Computed values

crystal & case & theory & remark & equilibrium charge state for E$_F$ = E$_{VBM}$ of a-InGaZnO$_4$ [e] & thermodynamically stable charge state for E$_F$ at the a-InGaZnO$_4$ CBM [e] \\
\hline
complex of one oxygen vacancy and added NH near the boundary between an amorphous SiO$_2$ film and the underlying amorphous InGaZnO$_4$ (atomistic model 2) & a-InGaZnO$_4$ side of interface 1, d = 0.5 Å & HISS & one site in one model; shallow levels aren't counted; the passivant doesn't stay bonded at the defect; includes a wider rearrangement of the stack & 4 & 0.00 \\